Computed values

| Compound | Symmetry | Theory | Remark | Result |
|---|---|---|---|---|
| intermetallic PtAg5 | P4/mmm | PBEsol | - | ΔHf 0.01 eV per atom |
| Ag3AlGa2S6 | P31m | PBEsol | - | volume 18.2 A^3/atom |
| NiGaP (nickel gallium phosphide) | F-43m | r2SCAN | without LO-TO splitting | highest Γ-point phonon frequency 224 1/cm |
| NaCl2 | C2/m | BEEF-vdW | - | lowest zone-center optical phonon frequency (negative if imaginary) 49.78 1/cm |